DFT results

1. RuOF4* → RuOF3* + F* on Ru(0001) precovered with 4.9 C2H5/nm², 1.02 nm² cell: r2SCAN+rVV10//rev-vdW-DF2 (remark: the same calculation in rev-vdW-DF2 missed its lab check on clean surfaces' barriers; the layer has a lower arrangement that the search missed; the layer rearranges into a higher form than its reference, and a lower one may exist; the search may have missed a lower arrangement of the layer; the barrier may be far too high, as the top wasn't joined to the reactant; any barrier to entering the layer is left out; no saddle, as the path falls straight to the products) peak energy of the proposed reaction pathway with respect to the gaseous reactant -5.02 eV
2. reaction Ti(N(CH3)2)2Cl2* → Ti(N(CH3)2)2Cl* + Cl* on Si-terminated C49-TiSi2(021) (axes a < c < b): RPBE//rev-vdW-DF2 (remark: no saddle, as the path falls straight to the products) peak energy of the proposed reaction pathway with respect to the gaseous reactant 0.59 eV
3. reaction Al(C2H5)2(Cp)* → Al(C2H5)(Cp)* + C2H5* on Al-terminated Ni2Al3(10-11): rev-vdW-DF2 (remark: this method missed its lab check; no saddle was found on the path) peak energy of the proposed reaction pathway with respect to the gaseous reactant -1.81 eV
4. the reaction Ir(C2H4)2(acac)* → Ir(C2H4)(acac)* + C2H4* on Ir(111) precovered with 6.2 CH3 per nm², 1.61 nm² cell, acac: acetylacetonate: RPBE//rev-vdW-DF2 (remark: a lower path may have been missed; no saddle was found on the path) peak energy of the proposed reaction pathway with respect to the gaseous reactant 4.93 eV